Calculated properties

rhombohedral In2TeS (R-3m) (at 2 GPa) was studied in PET-OMAD-S (machine-learned potential), where its atomic volume equals 24.5 Å3/atom.
Within PBE+D3(BJ), orthorhombic GaAlAsSb (Pmm2) is found to have an atomic volume of 25.9 Å3/atom.
Within PBEsol, tetragonal CaSrHf2O6 (P4/mmm) is found to have an atomic volume of 13.6 Å3/atom.
Within PBE, monoclinic Sn4S5Se3 (Cm) (under biaxial strain of -1.5% in the (001) plane) is found to have an atomic volume of 25.6 Å3/atom.